Calculated properties

crystal & system & functional & remark & solute contribution to the specific grain boundary resistance [fΩ m²] & specific resistance [fΩ m²] & mean electron reflectivity [%] & G/A (Landauer) [×10¹⁵ S/m²] \\
\hline
Cu at the Σ5 (210)[001] symmetric tilt grain boundary in bcc W & W-site substitution, solute areal density 1.11 nm⁻² & PBEsol + Landauer transport & the same calculation in r2SCAN missed its lab check on pure metals' clean boundaries; may not be converged & 0 & 1.33 & 55.4 & 0.4167 \\